With PBEsol on r²SCAN geometries, we obtain for interstitial C (0.3 Å outside the electrode's outer plane; nearest its centre are C at 0.0 Å, Mo at 2.0 Å and Mo at 2.0 Å) in a stack of amorphous SiO2 between Mo(110) electrodes with 1.8 more O per nm² (remark: atoms' shifts narrowly missed their lab check; one small model of the interface; the stack has a lower, rebuilt form) a defect-induced Mo 3d XPS binding energy shift in the initial-state approximation for the one atom of the lower-valued of 2 types located 3.6 Å from the center of the defect of -0.01 eV, a defect-induced Mo 3d BE shift without final-state effects (one atom 3.6 Å from the defect center, higher signed value of the 2 site types there) of 0.07 eV, a defect-induced initial-state ΔEB(Si 2p) for one atom at a distance of 3.6 Å from the defect center of 0.09 eV, a defect-induced initial-state ΔEB(O 1s) for one atom at a distance of 3.7 Å from the defect center of 0.76 eV, a mean defect-induced chemical shift of the molybdenum 3d binding energy (initial state, 2 atoms at 3.7 Å from the defect centre) of 0.00 eV and a defect-induced initial-state ΔEB(O 1s) for one atom at a distance of 3.8 Å from the defect center of 0.12 eV.